{"compound": "wurtzite gallium mononitride", "space_group": "P63mc, no. 186", "system": "zinc replacing gallium, charge state 0, total spin 1/2, point group approx. Cs", "method": "PBEsol on HSE06 geometries", "net spin on all the Ga atoms [electrons]": 0.01, "net spin on all the N atoms [electrons]": 0.96, "net spin on all the Zn atoms [electrons]": 0.03}
{"compound": "zincblende gallium monophosphide", "system": "phosphorus–gallium divacancy, charge state +1, total spin 1/2, point group approx. Cs", "method": "HSE", "net spin on all the Ga atoms [electrons]": 0.08, "net spin on all the P atoms [electrons]": 0.92}
{"compound": "monoclinic gallia", "system": "vacant gallium site, -1 charge state, S = 1, 4-fold coordinated Ga site, average Ga–O bond length 1.84 Å, near-C2h symmetry", "method": "r2SCAN on HSE06 geometries", "net spin on all the Ga atoms [electrons]": -0.04, "net spin on all the O atoms [electrons]": 2.04}
{"compound": "monoclinic indium gallium zinc oxide", "space_group": "P2/m, no. 10", "system": "vacant zinc site paired with silicon replacing gallium, Ga and Zn arranged in rows, defect charge 0, total spin 1/2, approximate point group C1", "method": "PBEsol on HSE06 geometries", "remark": "this charge is never the stable one", "net spin on all the Ga atoms [electrons]": -0.01, "net spin on all the In atoms [electrons]": 0.00, "net spin on all the O atoms [electrons]": 0.98, "net spin on all the Si atoms [electrons]": 0.00, "net spin on all the Zn atoms [electrons]": 0.03}
{"compound": "alpha-quartz SiO2", "space_group": "P3221", "system": "Ga on Si's site next to interstitial H, charge +1, spin 1/2, about C1 symmetry", "method": "PBEsol on HSE06 geometries", "remark": "HSE06, which gave the structure, may spread the hole too far", "net spin on all the Ga atoms [electrons]": 0.00, "net spin on all the H atoms [electrons]": 0.00, "net spin on all the O atoms [electrons]": 1.02, "net spin on all the Si atoms [electrons]": -0.02}